1. GeZr2O6 (C222, orthorhombic): HSE06@PBE theoretical bandgap energy 6.2 eV
2. ordered Ge0.5Si0.5O2 (P2, monoclinic), -1.5% axial strain in the [001] direction: r2SCAN theoretical bandgap energy 5.1 eV
3. LaAl2BO6 (R32, rhombohedral): HSE06@PBE theoretical bandgap energy 4.8 eV
4. CuO (P42/mmc): PBEsol+D3 theoretical bandgap energy 0.0 eV